DFT results

* surface obtained by adding 5.1 HBr units per nm² to clean Si(100) with p(2×2) dimer buckling, recoil ejection of SiH2 from the surface, T = 0 K, supercell area 1.18 nm², one trajectory following a 6.18 eV outward normal recoil of the whole SiH2 species, with its Si atom 2.05 Å deeper than the topmost atom and 2 Si–Si bonds to the surface: r2SCAN molecular dynamics magnetic moment within the SiH2's atomic spheres (at 8.63 fs) 0.00 μB, magnetic moment within the SiH2's atomic spheres (at 18.73 fs) 0.00 μB, magnetic moment within the SiH2's atomic spheres (at 31.42 fs) 0.00 μB, magnetic moment within the SiH2's atomic spheres (at 48.87 fs) 0.01 μB, magnetic moment within the SiH2's atomic spheres (at 75.27 fs) 0.01 μB, magnetic moment within the SiH2's atomic spheres (at 106.07 fs) 0.00 μB